Calculated properties

At the r²SCAN with semicore states level, a Ga atom (bonded to 4 O at 1.85 to 1.88 Å) in amorphous mixed oxide of indium, gallium and zinc in the atomic proportions 2:2:1 (melt-quench model no. 2, without defects) (remark: such values missed their lab check; a learned potential made the glass) shows a nuclear quadrupole coupling constant C_Q of ⁷¹Ga of 17.0 MHz.

According to ωB97M-V//ωB97X-D3(BJ), the breakup of free TiO(OH)₂⁺ into the OH⁺ fragment ion and its neutral partner TiO(OH) (remark: not checked against measurements) has an E_diss at 0 K of 7.96 eV.